{"formula": "SnCdSe2", "sg": "#160", "xc": "DFT (PBEsol)", "hole mass (harmonic mean over directions) [m_e]": 0.684, "shear modulus (Hill average) [GPa]": 13.40, "Young's modulus (Hill average) [GPa]": 36.27, "Poisson's ratio (Hill average)": 0.353, "longitudinal speed of sound in a polycrystal [km/s]": 3.227}
{"formula": "GeSi2O6", "sg": "#5", "case": "-2.4% uniaxial strain along [100]", "xc": "DFT (PBE)", "energy relative to the unstrained cell [meV/atom]": 1.816, "uniaxial stress, positive in tension [GPa]": -1.538}
{"formula": "Li2La2GaSi2", "sg": "#36", "xc": "DFT (PBEsol)", "density [g/cm³]": 4.710, "mean distance to the nearest neighbour [Å]": 2.725, "lattice constant a [Å]": 4.418, "lattice constant b [Å]": 19.01, "lattice constant c [Å]": 7.010, "mean distance from the Ga site to its 3 nearest neighbours [Å]": 2.513}
{"formula": "ScAuGe", "sg": "P4/nmm", "xc": "DFT (PBE)", "density of states within about 0.4 eV of the Fermi level [states/eV per atom]": 0.504, "energy relative to the F-43m order [meV/atom]": 324.1}